{"compound": "ferroelectric Pca2_1 HfO2(001) film sandwiched between W(110) electrodes under short-circuit conditions", "system": "8 cation planes thick, bcc W strained to fit the film, abrupt single-domain model, polarization counted from cubic fluorite, with 1/2 O added and 1/2 H added for each outermost cation at its top interface, polarized toward the top interface", "method": "TASK on r2SCAN+rVV10 geometries", "remark": "not checked against measurements", "out-of-plane electric field in the film (negative when opposite to the polarization) [MV/cm]": 1.6}
{"compound": "Pca2₁ HfO2 with 6.25% La on cation sites and compensating vacancies on 1.56% of O sites, dopants filling adjacent cation planes perpendicular to the b axis in turn", "system": "stress-free Hf30La2O63 supercell, uniform polarization switching with interchange of the polar and nonpolar layers", "method": "r2SCAN+rVV10", "remark": "this method missed its lab check; another path to the same state is lower; real films switch at far lower fields", "forward-switching intrinsic E_c, from the steepest gradient of the energy–polarization path [MV/cm]": 17.9, "backward-switching intrinsic E_c, from the steepest gradient of the energy–polarization path [MV/cm]": 14.8}
{"compound": "Si(100)-2×1 saturated with one OH and one H per dimer (OH groups aligned on one side of the row)", "system": "band of the Hf-N stretch of N bonded to two C and Hf (3 modes per cell) at the reacting site after the step O-H* + Hf(NEtMe)4 → O-Hf(NEtMe)3* + HNEtMe, simulation cell of 1.2 nm²", "method": "r2SCAN+rVV10", "remark": "not checked against measurements; the product may have lower forms", "IR intensity per cell with the field normal to the surface [km/mol]": 2.6}
{"compound": "amorphous oxide of In and Ga in the atomic ratio 2:1", "system": "In atom (bonded to 4 O; to 5 O without the defect; 2.57 Å from the defect) at an O vacancy holding two H (charge +2; as one H on metal and a hydroxyl; the missing O was bonded to 4 In; nearest metals In at 2.1 Å, In at 2.2 Å, In at 2.5 Å, In at 2.6 Å and Ga at 3.6 Å)", "method": "r2SCAN", "remark": "not checked against measurements; a learned potential made the glass; without the cell's charged background, about 0.2 eV higher per unit of positive charge; with the core hole its sign may differ", "initial-state contribution to the In 1s binding energy shift from the average over In atoms in the defect-free film [eV]": 0.44, "defect-induced initial-state shift in the In 1s binding energy of the same atom [eV]": 0.43}
{"compound": "a regular O atom near the interface of amorphous SiO2 on rutile SnO2(101)", "system": "1.9 Å into the amorphous SiO2 from interface 1, total charge +1, reaction: O-H → H on another O, sought towards the channel's middle", "method": "HISS", "remark": "one path at one site in one model; a route with other bond changes is lower; not checked against measurements", "E_a (forward) [eV]": 1.18, "barrier height for the reverse reaction [eV]": 0.37}
{"compound": "β-Si3N4(0001) (6.0 NH2/nm², 6.0 NH/nm²)", "system": "Zr atom (in C6H18N3Zr; bonded to 3 N, and to 2 N of the surface) of the adsorbed product of the step N-Zr(NEtMe)3* + NH3 → N-Zr(NH2)(NEtMe)2* + HNEtMe (earlier: Zr(NEtMe)4 binds at N-H and loses NEtMe as HNEtMe), surface coverage 0.67 nm⁻²", "method": "HSE06 ΔSCF on r2SCAN+rVV10 geometries", "remark": "not checked against measurements; the product may have lower forms; less sure for a transition metal in a compound", "core-level Zr 3d5/2 binding-energy shift (relative to Zr bonded to 4 N in gaseous Zr(NEtMe)4) [eV]": -1.00}
{"compound": "bare wurtzite ZnO(10-10)", "system": "ordered monolayer of the amine C10H6F17N (R-NH2 → RNH2*, R = 1H,1H,2H,2H-perfluorodecyl), 2.39 molecules per nm², 2 per cell", "method": "r2SCAN+rVV10 on rev-vdW-DF2 geometries", "remark": "this kind of calculation missed its lab check; such changes were mostly too negative", "WF shift vs. uncoated substrate (flat-band vacuum-level step) [eV]": -1.15}
{"compound": "an O vacancy with added F near the interface of monoclinic HfO2(001) on amorphous SiO2", "system": "0.7 Å into the monoclinic HfO2 from interface 1", "method": "TASK", "remark": "one site in one model; shallow levels aren't counted; its rebonding leaves an atom further out short of a bond", "preferred charge state with E_F at the top of the valence band of monoclinic HfO2 [e]": 1, "most stable charge state with the Fermi level at the conduction-band minimum of monoclinic HfO2 [e]": -1}
{"compound": "hydroxylated anatase TiO2(001), with 4.7 terminal OH per nm²", "system": "Mo atom (bonded to 2 O and 2 Cl, and to O of the surface) of intact adsorbed MoO2Cl2, coverage 0.78 per nm²", "method": "r2SCAN on r2SCAN+rVV10 geometries", "remark": "the real surface's full reconstruction is left out", "initial-state Bader charge of Mo (no core hole) [e]": 2.57}
{"compound": "3C-CSi", "system": "Ga_Si, 3C polytype, charge 0, spin 1/2, about C3v symmetry, nucleus: Si with 4 C at 1.86 to 1.90 Å, 1.86 Å from the atom with the most spin, mean of 3 alike", "method": "PBEsol on HSE06 geometries", "N↑ − N↓ in the atom's Voronoi cell [electrons]": 0.005}
{"compound": "[FeBr(H2O)5]+ in water", "system": "octahedral, S = 2", "method": "ωB97M-V/SMD//B3LYP-D4 with no outer waters", "IAO-derived charge on the iron atom [e]": 1.38, "partial charge of the coordinated bromine atom in the intrinsic atomic orbital basis [e]": -0.78, "average IAO charge per water ligand [e]": 0.08, "net atomic charge of the most positive H from IAO population analysis [e]": 0.432, "net spin population (α − β) on Fe": 3.78}
{"compound": "TiN(111), with a full layer of NH in the places of the next N", "system": "B atom (in BCl2; bonded to 2 Cl, and to N of the surface) of the adsorbed product of the step N-H* + BCl3 → N-BCl2* + HCl, coverage 1.08 per nm²", "method": "r2SCAN ΔSCF on r2SCAN+rVV10 geometries", "remark": "not checked against measurements; an idealized termination; the product may have lower forms", "XPS chemical shift of B 1s vs. B bonded to 3 Cl in BCl3(g) (adsorbate-free surface work function added) [eV]": -6.08, "initial-state B 1s binding energy shift (vs. B bound to 3 Cl in gaseous BCl3, work function of the adsorbate-free surface added) [eV]": -3.01, "final-state (FS) term of the B 1s CLS (ref. B bound to 3 Cl in BCl3 gas, adsorbate-free surface WF added) [eV]": -3.07}